compound  space group  case  method  remark  smallest-magnitude principal value of the ¹⁴N hyperfine tensor [MHz]  nitrogen-14 hyperfine interaction tensor eigenvalue with the middle absolute value [MHz]  principal ¹⁴N hyperfine coupling constant of largest magnitude [MHz]  core-polarization correction to the ¹⁴N Fermi-contact hyperfine coupling [MHz]
wurtzite aluminium nitride  -  Li atom occupying an Al lattice site next to a Sc atom occupying an Al lattice site, charge 0, spin 1, about Cs symmetry, nucleus: N with 3 Al at 1.88 to 1.91 Å and 1 Li at 2.16 Å, with the most spin, mean of 2 alike  HSE  -  -6.71  -7.03  44.3  -16.9
alpha-gallium(III) nitride  -  Fe atom occupying a Ga lattice site next to a N interstitial, charge +1, spin 5/2, about C1 symmetry, nucleus: N with 1 N at 1.25 Å, 2 Ga at 2.01 to 2.09 Å and 1 Fe at 2.03 Å, part of the defect, 2.03 Å from the atom with the most spin  HSE  a state with opposed spins is lower; not HSE06's ground state  0.94  -3.96  10.0  -1.07
h-BN  P63/mmc  C on B's site next to a vacancy of B, at the measured lattice, charge -1, spin 1/2, about Cs symmetry, nucleus: N with 2 B at 1.38 to 1.40 Å, 2.52 Å from the atom with the most spin  HSE  -  74.5  77.5  140  -20.8